Computed values

a-In-Ga-O (cation ratio In:Ga = 1:5), O atom (bonded to 1 In and 2 Ga at 1.84 to 2.10 Å), defect-free, quenched sample 5
functional: r2SCAN
remark: such values missed their lab check; a learned potential made the glass
quadrupole coupling C_Q of ¹⁷O: 5.48 MHz
field-gradient asymmetry η: 0.52

Si(100)-(2×1), with one F on each dimer atom, C atom (in CH2O2; bonded to H and 2 O, and to Si of the surface) of reacted HCOOH (inserted into a surface Si-Si bond), coverage 0.85 per nm²
functional: PBEsol ΔSCF on r²SCAN+rVV10 geometries
remark: not checked against measurements; other products may be lower
core-level C 1s binding-energy shift (relative to C bonded to H and 2 O in gaseous HCOOH): -2.21 eV

θ-Al2O3 (space group C2/m), Ga on Al's site next to interstitial H, charge -1, C1 symmetry
functional: RPBE at r²SCAN's lattice
mean distance from H to 2 Al neighbours (for the defect's H): 1.614 Å

outward diffusion of C at the Ni/Si-terminated NiSi(010) surface, axes b < a < c, 1.7 C atoms/nm², from its most stable site up to 2.15 Å deep to that on the surface
functional: RPBE + harmonic transition-state theory on rescaled rev-vdW-DF2 geometries and vibrations
remark: not checked against measurements; a host atom moved far off its site; the saddle leads to a state with a displaced host atom
log10 of the rate constant in s⁻¹ (200 °C): 5.6
log10 of the rate constant in s⁻¹ (300 °C): 6.8
log10 of the rate constant in s⁻¹ (400 °C): 7.7

amorphous In-Ga-Zn-O (In:Ga:Zn = 1:2:1), Ga atom (bonded to 5 O; 3.64 Å from the defect) at an O vacancy holding one H (charge +1; as H on metal; the missing O was bonded to 1 In and 2 Ga; nearest metals Ga at 1.9 Å, In at 2.1 Å, Ga at 2.4 Å, Zn at 2.8 Å and In at 3.6 Å)
functional: r2SCAN
remark: such values missed their lab check; a learned potential made the glass
quadrupole coupling C_Q of ⁷¹Ga: -10.9 MHz
field-gradient asymmetry η: 0.51

zinc-blende GaAs (space group F-43m), interstitial N, net spin 1 μB at charge 0 and 0 μB at charge -1
functional: HSE06
remark: such energies were too low in their lab check
vertical photoionization energy (electron release from charge -1): 0.81 eV
vertical emission energy if radiative (hole capture at charge -1): 0.54 eV

the aqueous cleavage of the Si-N bond of Si(OSiH3)(NH2)2-NHSiH3 (a cluster model of silicon oxynitride) by HF with HCl, 3 further explicit waters, etchant at 1 mol/L, its parts already together, associative path
functional: LC-ωPBE-D3(BJ)/SMD//B3LYP-D4
remark: this method missed its lab check
Gibbs energy of the reactant complex relative to the separated reactants (25 °C): -32.3 kJ/mol
Gibbs energy of the first transition state relative to the separated reactants (Si-F forms and 4 H transfers, 25 °C): -9.4 kJ/mol
Gibbs energy of the first intermediate relative to the separated reactants (adduct, 25 °C): -95.2 kJ/mol
Gibbs energy of the second transition state relative to the separated reactants (Si-O forms, 25 °C): -63.6 kJ/mol
Gibbs energy of the second intermediate relative to the separated reactants (adduct, 25 °C): -99.2 kJ/mol
Gibbs energy of the third transition state relative to the separated reactants (3 H transfers, 25 °C): -71.4 kJ/mol

bare AlAs(001)-c(4×4)β, reaction In(CH3)3(g) → In(CH3)2* + CH3* (dissociative adsorption) at the two atoms of one dimer (bare As and bare As), the dimer is the middle one of its block, 1.28 nm² cell
functional: HSE06-D3(BJ)//r²SCAN+rVV10
remark: not checked against measurements
adsorption energy before reaction (negative if bound): -0.76 eV
reaction energy (from the separated reactants to the product, at the best site found): -1.95 eV

amorphous In-Zn oxide (In:Zn = 1:2), Zn atom (bonded to 4 O; 2.40 Å from the defect) at interstitial H (charge -1; as a hydroxyl; nearest metals Zn at 2.2 Å, Zn at 2.4 Å, Zn at 2.5 Å, Zn at 2.5 Å and Zn at 2.6 Å)
functional: HSE06 on r²SCAN geometries
remark: such values missed their lab check; a learned potential made the glass; it may ionize in a larger cell; metals trap two of the electrons, and in HSE06 such forms are almost never as stable as charge +1; includes a lasting rearrangement of the glass
quadrupole coupling C_Q of ⁶⁷Zn: 25.0 MHz

P-doped silica glass (PSG, atomic P/Si = 1/8, Si32P4O74 supercell), reaction P-O + CH3OH → P-OCH3 + H-O of one molecule with one P-O bond, at one 1.56 Å bond picked as typical, with the attacked P bonded to 4 O, and the leaving O to 1 P and 1 Si at an angle of 144° to the bond
functional: PBE0-D3(BJ) on r²SCAN+rVV10 geometries
remark: the same calculation in r2SCAN+rVV10 missed its lab check on reaction energies; the glass is a bond-switching model
reaction energy (from the free gas and the empty glass, negative if favourable): -0.04 eV

bixbyite indium oxide, C in an interstitial position (C_i), charge +4, no free-carrier scattering, 1e20 defects/cm³
functional: r²SCAN + T-matrix and Boltzmann transport
remark: this method missed its lab check on dopants that give free carriers; the defect's scattering is probably a little low
lattice thermal conductivity at 300 K (with only the defect's force-constant change, as if it had no mass): 8.74 W/(m K)

amorphous In-Ga-Zn-O (In:Ga:Zn = 4:2:3), In atom (neighbours O at 2.03, 2.13, 2.15, 2.20 and 2.21 Å; nearest metal Ga at 2.96 Å; 4.95 Å from the defect) at an O vacancy holding one H (charge 0; as H on metal; the missing O was bonded to 1 In, 1 Ga and 1 Zn; nearest metals Ga at 2.1 Å, Zn at 2.2 Å, In at 2.5 Å, Zn at 3.0 Å and Zn at 3.5 Å)
functional: r2SCAN
remark: not checked against measurements; a learned potential made the glass; it may ionize in a larger cell; this method's Ga and In couplings were 30 to 70% too small in two measured radicals; the isotropic part lacks core polarization; this form is never the stable one in HSE06
isotropic ¹¹⁵In hyperfine coupling: 195 MHz
principal ¹¹⁵In hyperfine value (smallest in size): 185 MHz
principal ¹¹⁵In hyperfine value (middle in size): 186 MHz
principal ¹¹⁵In hyperfine value (largest in size): 214 MHz

bare AlN(10-10), C atom (in C3H7O; bonded to 3 H and C; C-C 1.52 Å) of reacted iPrOH (split into C3H7O (on Al) and H (on N)), coverage 1.08 per nm²
functional: HSE06 ΔSCF on r²SCAN+rVV10 geometries
remark: not checked against measurements; other products may be lower
core-level C 1s binding-energy shift (relative to C bonded to 3 H and C in gaseous iPrOH, a mean over 2 such atoms): -1.17 eV

thermal ALD of Ir on Ir(211) from Ir(cod)Cp, then O2, then H2, doses: 10 Pa for 2 s then 100 Pa for 10 s then 100 Pa for 10 s, with 5 s purges, cod: 1,5-cyclooctadiene
functional: a mean-field microkinetic model on rev-vdW-DF2 (worse than guessing on published processes)
remark: this model missed its lab check; every site acts as a step edge in the model; the precursor already loosens a ligand as it lands; the model has no sink for the precursor's carbon, so any that stays limits growth; no sign that the precursor is stable; rests on which adsorbates are assumed to crowd each other; the precursor may go on decomposing, so the real window may end far lower; the film may be impure; by-products leave only because the model's crowding weakens their binding; the window has gaps; near this end, the outcome rests on a by-product's vapour pressure, which is very unsure; near this end, etching may be this functional's error
highest temperature of the ALD window (scanned from 50 to 400 °C): 350 °C

monoclinic-phase HfO2(010) capacitor with Mo(110) electrodes and 5.6 excess O atoms per nm², Mo atom (bonded to 1 O at 2.15 Å and 10 Mo at 2.56 to 3.19 Å; 2.2 Å from the defect's centre; in the electrode's outer plane) at an O vacancy (1.7 Å into the monoclinic HfO2(010) from the electrode's outer plane) in a stack
functional: LAK ΔSCF on r²SCAN geometries
remark: atoms' shifts narrowly missed their lab check; one small model of the interface
core-level Mo 3d5/2 binding energy (from the Fermi level, calibrated to one measured line): 227.94 eV
core-level Mo 3d binding-energy shift (relative to the mean line inside the electrode without the defect): -0.24 eV

hydroxylated monoclinic HfO2(-111), with 2.3 terminal OH and 2.3 bridging OH per nm², band of the antisymmetric deformation of CH3 bonded to C (2 modes per cell) at the reacting site after the step O-H* + Ru(EtCp)(dmpd) → O-Ru(EtCp)* + Hdmpd (dmpd = 2,4-dimethylpentadienyl), 1.3 nm² cell
functional: rev-vdW-DF2
remark: not checked against measurements; the product may have lower forms
infrared intensity (per cell, field normal to the surface): 3.9 km/mol